Simulation summary

4H-SiC, zinc in an interstitial position (Zn_i), 4H phase, neutral defect, orientational average by r2SCAN + T-matrix and Boltzmann transport (remark: this method missed its lab check) => threshold defect concentration (10% decrease in lattice thermal conductivity κ_lat, 300 K) 2.5e+18 cm^-3, threshold defect concentration (50% decrease in lattice thermal conductivity κ_lat, 300 K) 4.2e+19 cm^-3
B4 ZnO, manganese atom occupying a zinc lattice site (Mn_Zn), charge state +1, 4 unpaired electrons, free-carrier scattering neglected, directionally averaged by PBEsol (partly with r2SCAN force constants) + T-matrix and Boltzmann transport (remark: the same calculation in r2SCAN missed its lab check on dopants that give free carriers; the defect's scattering is probably a little low; leaves out scattering by the defect's spin or reorientation; from a small supercell, whose images affect the defect strongly; sensitive to a small gap between the defect's levels) => threshold defect concentration (10% decrease in lattice thermal conductivity κ_lat, 300 K) 2.8e+19 cm^-3, threshold defect concentration (50% decrease in lattice thermal conductivity κ_lat, 300 K) 4.3e+20 cm^-3
zinc telluride (ZnTe) in F-43m, No. 216, B on the Zn site, +1 charge state, excluding phonon scattering by free carriers by HSE06 (partly with r2SCAN force constants) + T-matrix and Boltzmann transport (remark: the same calculation in r2SCAN missed its lab check on dopants that give free carriers; the defect's scattering is probably a little low) => threshold defect concentration (10% decrease in lattice thermal conductivity κ_lat, 300 K) 3.2e+19 cm^-3, threshold defect concentration (50% decrease in lattice thermal conductivity κ_lat, 300 K) 4.6e+20 cm^-3
wurtzite GaN in P63mc, platinum atom occupying a gallium lattice site (Pt_Ga), charge state -1, 2 unpaired electrons, free-carrier scattering neglected, directionally averaged by r2SCAN + T-matrix and Boltzmann transport (remark: this method missed its lab check on dopants that give free carriers; the defect's scattering is probably a little low; leaves out scattering by the defect's spin or reorientation) => threshold defect concentration (10% decrease in lattice thermal conductivity κ_lat, 300 K) 1.2e+18 cm^-3, threshold defect concentration (50% decrease in lattice thermal conductivity κ_lat, 300 K) 2.6e+19 cm^-3
beta-Si3N4, vanadium atom occupying a silicon lattice site, direction-averaged, defect charge +1, carrier-phonon scattering not included by PBEsol (partly with r2SCAN force constants) + T-matrix and Boltzmann transport (remark: the same calculation in r2SCAN missed its lab check on dopants that give free carriers; the defect's scattering is probably a little low; this method makes the pure crystal's conductivity far too high; a defect's relative effect may be much too large) => threshold defect concentration (10% decrease in lattice thermal conductivity κ_lat, 300 K) 1.3e+19 cm^-3, threshold defect concentration (50% decrease in lattice thermal conductivity κ_lat, 300 K) 1.8e+20 cm^-3
wurtzite AlN in P63mc, Ag on Al's site, charge +1, 3 unpaired electrons, no free-carrier scattering, averaged over directions by HSE06 (partly with r2SCAN force constants) + T-matrix and Boltzmann transport (remark: the same calculation in r2SCAN missed its lab check on dopants that give free carriers; the defect's scattering is probably a little low; leaves out scattering by the defect's spin or reorientation; from a small supercell, whose images affect the defect strongly) => threshold defect concentration (10% decrease in lattice thermal conductivity κ_lat, 300 K) 2.2e+18 cm^-3, threshold defect concentration (50% decrease in lattice thermal conductivity κ_lat, 300 K) 4.4e+19 cm^-3
bixbyite In2O3 in Ia-3, ruthenium atom occupying an indium lattice site (Ru_In), site In (S6), q = +2, 3 unpaired electrons, free-carrier scattering off by PBEsol (partly with r2SCAN force constants) + T-matrix and Boltzmann transport (remark: the same calculation in r2SCAN missed its lab check on dopants that give free carriers; the defect's scattering is probably a little low; leaves out scattering by the defect's spin or reorientation; the change in the bonds probably reaches beyond the atoms calculated) => threshold defect concentration (10% decrease in lattice thermal conductivity κ_lat, 300 K) 1.3e+20 cm^-3